r2SCAN+rVV10 predicts that a short-circuited NiSi2(001)/AlN(0001)/NiSi2(001) capacitor with a wurtzite film and Ni-terminated electrodes (8 cation layers thick, fluorite-structure NiSi2 strained to match the film, single domain with abrupt interfaces) (remark: not checked against measurements; an electrode reconstructed) has a P⊥ (E = 0, mid-film structure, vs. layered hexagonal) of 133.1 μC/cm2, an electric flux density at the center of the film of 131.4 μC/cm2 and an εzz at the film center (relative to bulk at the same in-plane lattice) of -0.1 %.

harmonic transition-state theory on r2SCAN+rVV10//rev-vdW-DF2 predicts that the reaction cyclo[CCCH(O)CHCH]* → CCHCHCH(C)O* on Ir(211) (remark: the same calculation in rev-vdW-DF2 missed its lab check on barriers) has a log10 k_fwd (s⁻¹) at 200 °C of 4.6, a log10 k_fwd (s⁻¹) at 300 °C of 6.1, a log10 k_fwd (s⁻¹) at 400 °C of 7.1 and a lg(k_rev/s⁻¹) at 300 °C of -0.6.

r2SCAN+rVV10 gives tricarbonyl(cycloheptatriene)molybdenum adsorbed on a full inhibitor layer of butylphosphonic acid (bound by BuPO3H2 + OH* → PC4H10O3* + H2O; 5.4 per nm²) on amorphous Al2O3 film surface with an areal OH density of 7.2/nm² (1.11 nm² supercell) (remark: not checked against measurements; one patch of a glass that a learned potential made; the reference layer relaxed to a lower form; the slab has a lower form) an E_ads of the molecule (negative = bound) of -0.77 eV.

scalar-relativistic ωB97M-V predicts that a pair of neutral Rh and Au atoms in vacuum (lowest-energy state found, classical scattering from the repulsive branch, as a function of c.m. collision energy) (remark: not checked against measurements) has a σm at 100 eV of 5.32 Å², a σm at 300 eV of 3.49 Å², a σm at 1000 eV of 2.06 Å² and a σm at 3000 eV of 1.17 Å².

PBE0-D3(BJ)/SMD//B3LYP-D4 predicts that the aqueous cleavage of the Si-O bond of SiF3-OAs(OH)2 (a cluster model of arsenic-doped oxide) by water (helped by H3PO4) (3 further explicit waters, etchant at 1 mol/L, associative path) (remark: this method missed its lab check; in ωB97M-V/SMD it lies below a neighboring minimum, so is no barrier from that side) has a ΔG_TS4 relative to the sum of the isolated reactants (Si-O scission, T = 25 °C) of 27.0 kJ/mol.

r2SCAN meta-GGA predicts that the Frank partial at the edge of a vacancy-type faulted loop in gallium phosphide (No. 216) (partial with b = 1/3⟨111⟩ bounding a (111) stacking fault, ξ ∥ ⟨110⟩, lowest-energy core of those found, dipole supercell with cores 17 Å apart) (remark: the same calculation in HSE06 missed its lab check) has a topmost filled level over both cores, measured from the top of the bulk valence band, at a bulk gap of 1.85 eV of 0.23 eV and an energy of the lowest empty state with respect to the top of the bulk valence band, taken over both cores, at a bulk energy gap of 1.85 eV of 1.30 eV.

rev-vdW-DF2 predicts that surface decomposition of CH3CHCH* to CH3CCH* + H* on the Al termination of θ-CuAl2(001) (remark: this method missed its lab check) has an ETS − EIS, with the adsorbed reactant as initial state of 1.07 eV.

harmonic transition-state theory on optB88-vdW//rev-vdW-DF2 predicts that the reaction Al(CH3CH(CH3)O)(N(CH3)2)* → Al(N(CH3)2)* + CH3CH(CH3)O* on Al-terminated Al3Ti(110) (remark: the same calculation in rev-vdW-DF2 missed its lab check on barriers) has a log10 k_fwd (s⁻¹) at 200 °C of 2.3, a log10 k_fwd (s⁻¹) at 300 °C of 4.1, a log10 k_fwd (s⁻¹) at 400 °C of 5.4 and a log₁₀(k_−1/s⁻¹), reverse step, per site with θ = 1 for each reacting adsorbate, T = 300 °C of 10.0.

HSE06 + one-dimensional multiphonon theory predicts that Sb on Si's site next to Se on Si's site in diamond cubic Si (Fd-3m) (net spin 0 μB at charge +1 and 1 μB at charge 0) (remark: it has rearranged away from the named sites; from an extrapolated curve; such values missed their lab check badly, and real capture can be far faster) has a direct non-radiative multiphonon capture cross-section for electrons at 300 K, defect initially in charge state +1 of 3e-14 cm², a direct non-radiative multiphonon capture cross-section for electrons at 150 K, defect initially in charge state +1 of 4e-14 cm², a direct non-radiative multiphonon capture cross-section for electrons at 450 K, defect initially in charge state +1 of 2.5e-14 cm², a nonradiative electron capture coefficient at 300 K, direct multiphonon emission, for a center initially in charge state +1 of 6.3e-07 cm³/s and an Eσ for electron capture near 300 K, initial charge state q = +1 of -0.01 eV.

r2SCAN on HSE06 geometries gives the F_O-V_Ga complex in β-gallium oxide (charge 0, spin 1, on the Ga site with 4 O at a mean 1.84 Å and the O site with 3 Ga at a mean 1.91 Å, about C1 symmetry, nucleus: O with 3 Ga at 1.87 to 2.01 Å, 3.18 Å from the atom with the most spin) a net unpaired spin inside the atomic Voronoi polyhedron of 0.481 electrons.

GGA-PBEsol predicts that the [1-10] step on the (110) surface of molybdenum (No. 229) (no reconstruction, monolayer-high, from the (5 5 -2) vicinal surface with 7.8 Å wide terraces) (remark: the same calculation in r2SCAN+rVV10 missed its lab check) has an E_step per period along the step of 790 meV and a step formation energy β per unit length of 178.5 meV/Å.

r2SCAN meta-GGA predicts that Hf0.5Zr0.5O2 in the tetragonal P42/nmc structure with Lu replacing 6.25% of the cations, charge-balanced by vacancies on 1.56% of the O sites (polar-phase (111) in-plane lattice, ε∥ = +2%, this phase in its lowest-energy epitaxial orientation, single quasirandom Hf15Zr15Lu2O63 supercell) (remark: not checked against measurements; the tetragonal cell is distorted, and is tetragonal only on average) has a short lattice constant of the pseudocubic cell of 5.129 Å, a middle pseudocubic lattice parameter of 5.132 Å and a longest edge of the pseudocubic cell of 5.225 Å.

ωB97M-V//ωB97X-D3(BJ) predicts that the Sb–F bond in gas-phase SbF (remark: not checked against measurements) has an energy required to break the bond at T = 0 K of 4.17 eV.

r2SCAN+rVV10 predicts that a rutile cell of 8 TiO2 formula units with 2 Ti replaced with Ga and 1 O atom removed ((101) film strained to lattice-match MoO2, minimum-energy configuration among those sampled, P1 space group, ideal rutile coordinate system) (remark: not checked against measurements; for one orientation of the dopants; undoped rutile TiO2 comes out much too soft; includes local shifts around the defects) has a mean Ti polar displacement along the a axis of 0.085 Å, a site-averaged Ti polar displacement δb of 0.039 Å, a mean Ti polar displacement along the c axis of 0.082 Å and an ionic polarisation (point-charge model, formal valences) of 13.7 μC/cm2.

HSE06 hybrid DFT predicts that the B_C-F_i complex in 4H-silicon carbide (No. 186) (most stable configuration of each charge state) (remark: not checked against measurements) has a relaxation volume ΔV_rel of the 0 charge state of 14.3 Å3, a dE_f/dε for biaxial strain in the (001) plane, tension positive, q = 0 of -199 meV/%, a strain derivative of the defect formation energy for uniaxial stress along [100] (tensile strain positive), charge state 0, minimum over defect orientations of -86 meV/% and a dE_f/dε for uniaxial stress ∥ [100] (ε > 0 in tension, q = 0, max. over orientations) of -75 meV/%.

HSE06 on r2SCAN geometries predicts that an In atom (bonded to 6 O; 3.24 Å from the defect) at interstitial H (charge -1; as a hydroxyl; nearest metals Zn at 2.3 Å, Ga at 2.5 Å, Zn at 2.8 Å, Ga at 2.9 Å and Ga at 3.2 Å) in glassy InGaZnO4 (remark: such values missed their lab check, which had only other elements; a learned potential made the glass; it may ionize in a larger cell; metals trap two of the electrons, and in HSE06 such forms are almost never as stable as charge +1; includes a lasting rearrangement of the glass) has a ¹¹⁵In nuclear quadrupole coupling constant (C_Q) of 243 MHz.

DFT-LDA gives rutile-type TiO2 ((111) film at 25% of the full misfit strain on RuO2, space group C2/m, ideal rutile axes with a ≤ b, single domain, T = 0 K, constant strain) (remark: the same calculation in r2SCAN+rVV10 missed its lab check; undoped rutile TiO2 comes out much too soft) a relative permittivity normal to the film between −1 and +1 MV/cm of 227, a through-thickness polarization induced by a 1 MV/cm field of 20.01 μC/cm2 and an out-of-plane energy storage density at 1 MV/cm of 8.80 J/cm³.

transition-state theory on RPBE//r2SCAN+rVV10 gives the etch step *Zn + *OH + HF(g) → *Zn-F + H2O(g) (HF turning OH into H2O) on hydroxylated wurtzite ZnO(0001), with 5.6 bridging OH per nm² (1.08 nm² surface cell) (remark: not checked against measurements; a higher saddle may lie on the way; the polar slab has an unscreened field; the products lie above the transition state; the saddle covers only a later part of the step) a log10 of the rate constant of crossing the barrier in s⁻¹ from the start of the path, 25 °C of 9.1, a log10 of the rate constant of crossing the barrier in s⁻¹ from the start of the path, 250 °C of 10.8 and a log10 of the rate constant of crossing the barrier in s⁻¹ from the start of the path, 600 °C of 11.7.

r2SCAN + Landauer transport gives the bcc W(110) / FeB-type TiSi(010) junction (stack order bottom → top, 9:2 coincidence-lattice match, strained by at most 2.5%, twist angle 4° between consecutive crystals' close-packed rows) (remark: this method missed its lab check on sharp joins of pure metals; an idealized interface; it has moments that may be an artifact) an ASR (area-specific resistance) of 5.41 fΩ m², an electron reflection coefficient R (mean), bottom W side incidence of 84.3 %, an average reflection probability of electrons arriving from the overlying TiSi of 51.5 % and an areal Landauer conductance of 0.1255 ×10¹⁵ S/m².

HSE06-D3(BJ)//r2SCAN+rVV10 predicts that the etch reaction NiCl2(s) + C2H6(g) → NiCl(C2H5)(g) + HCl(g) of bulk NiCl2 (R-3m) (remark: only r2SCAN+rVV10 has a lab check's verdict; another spin state is close in energy) has an overall reaction energy per removed atom of 4.46 eV.

GGA-PBEsol predicts that the band of the antisymmetric N-H stretch of hydrogen-bonded NH2 bonded to Hf and Si (one mode per cell) at the reacting site before the step N-HfCl3* + NH3 → N-HfCl2(NH2)* + HCl (earlier: HfCl4 binds at N-H and loses Cl as HCl) on β-Si3N4(0001) with 6.0 NH2/nm² and 6.0 NH/nm² (cell area 1.5 nm²) (remark: not checked against measurements; rough, from few k-points) has an infrared intensity per cell, sum of the two in-plane polarizations of 350 km/mol.

transition-state theory on PBEsol with r2SCAN+rVV10's prefactor predicts that a single Ir adatom at an A step (with a square microfacet) of Cu(111) (remark: the same calculation in r2SCAN+rVV10 missed its lab check on barriers; the adatom is metastable, as it's lower once it enters or rearranges the surface) has a step-down hop rate per path at 25 °C of 5.9e-13 s⁻¹, a step-down hop rate per path at 100 °C of 5.4e-08 s⁻¹, a step-down hop rate per path at 250 °C of 0.024 s⁻¹ and a step-down hop rate per path at 400 °C of 33 s⁻¹.

rev-vdW-DF2 predicts that the surface reaction CHCHC_ads → CCHC_ads + H_ads on Rh(111) with 4.0 × 10¹⁴ cm⁻² of preadsorbed CH3C (surface cell area 1.01 nm²) (remark: not checked against measurements) has a reaction energy at infinite separation of the adsorbed species of 0.07 eV.

rev-vdW-DF2//r2SCAN+rVV10 predicts that the reaction SiHCl3(g) → SiCl3* + H* (dissociative adsorption; SiCl3 goes to the Ge atom and H to the Si atom) at the two atoms of one dimer (bare Si and bare Ge) on clean silicon (001) surface with a 2×1 reconstruction (2.36 nm² surface cell) (remark: r2SCAN+rVV10 missed its lab check on barriers) has an activation energy with respect to the adsorbed reactant of 0.44 eV, an apparent activation energy (TS relative to the separated reactants) of 0.04 eV, a reverse activation energy of 1.96 eV and an overall activation energy, largest rise from any state to a later one of 0.44 eV.

ωB97M-V/C-PCM//B3LYP-D4 gives Si–N bond rupture upon HF attack on the silicon nitride model compound Si(NHSiH3)3-NH2 in aqueous media (extra explicit waters: 3, etchant: 1 M, mechanism: associative) (remark: this method missed its lab check) a ΔG(separated reactants → reactant complex) at 25 °C of 9.1 kJ/mol, a Gibbs energy of activation Δ‡G for TS1 measured from the isolated reactants (formation of the Si-F bond, 25 °C) of 24.3 kJ/mol, a ΔG(INT) vs. separated reactants (adduct, 25 °C) of -37.8 kJ/mol, a ΔG of TS2 vs. separated reactants (Si–N cleavage, 25 °C) of -18.8 kJ/mol and a ΔG(separated reactants → product complex) at 25 °C of -46.3 kJ/mol.

ωB97X-D3(BJ) gives gaseous Ga(MeCp)Me⁻ (singlet, rearranged, anion of: methyl(methylcyclopentadienyl)gallium) a Hirshfeld partial charge on gallium of 0.03 e.

r2SCAN-D4//ωB97X-D3(BJ) predicts that the gas-phase ion-pair formation e⁻ + BCl2(acac) → BCl(acac)⁺ + Cl⁻ + e⁻ (acac: acetylacetonato) (remark: not checked against measurements) has a thermochemical threshold at 0 K of 5.93 eV.

rev-vdW-DF2 predicts that the loss of one H atom from adsorbed CH3CHC(C)O to the Ru(10-15) surface, leaving CH2CHC(C)O* and H* (remark: this method missed its lab check) has an ETS − EIS, with the adsorbed reactant as initial state of 0.43 eV.

optB88-vdW//r2SCAN+rVV10 gives the reaction MoCl5 → MoCl4* + Cl* at a full inhibitor layer of methanesulfonic acid (bound by MeSO3H → CH3SO3* + ½ H2; 6.1 per nm²), less one molecule per cell, on pristine W(110) (1.48 nm² supercell) (remark: not checked against measurements; from a constrained structure, not a true saddle; the inhibitors move aside, over an unknown barrier) an apparent barrier (transition state vs. separated reactants) of 0.28 eV, an energy barrier with respect to the adsorbed state of 2.42 eV and a shift of the transition-state energy by the inhibitor, inhibited less uninhibited surface, each at its best site of 6.28 eV.

r2SCAN+rVV10 predicts that wurtzite Al0.83Sc0.17N containing 16.7 at.% lanthanum relative to total cations (stress-free, Al32Sc8La8N48 SQS supercell, one configuration) has a mean Bader net atomic charge on aluminum of 2.48 e, a mean Bader net atomic charge on lanthanum of 1.79 e, a mean Bader net atomic charge on scandium of 1.88 e and a mean Bader net atomic charge on nitrogen of -2.27 e.

HSE06 on r2SCAN+rVV10 geometries gives o-HfO2 (Pca2₁, polar) ((011) thin film, -3% biaxial misfit strain, collective polarization reversal with O²⁻ moving across the cation layers, via space group Pbcm) (remark: not checked against measurements) an activation barrier for ferroelectric switching of 176.0 meV per formula unit.

rev-vdW-DF2 predicts that Ga2Cl4H2(s) → Ga2Cl4H2(g) (molecular solid crystallizing in C2/c, primitive cell containing 2 formula units) (remark: this method missed its lab check on differences between like compounds; this functional's sublimation energies depend on the pseudopotentials) has a vibrationless sublimation energy Δ_subE at 0 K of 81.0 kJ/mol, a sublimation enthalpy ΔH_sub at 298 K of 75.9 kJ/mol, an intermolecular cohesive energy (molecules fixed in their crystal conformation) of 85.7 kJ/mol and a single-molecule energy change on optimisation in vacuo from the solid-state geometry of -4.7 kJ/mol.